Computed values

compound & space group & theory & result \\
\hline
Ag2MnS4Sn & I-42m & N12 & magnetization M 0.00 μB/atom \\
Al2Co3Ge2 & Immm & HSE03 & density of states within about 0.2 eV of the Fermi energy 0.301 states/eV per atom \\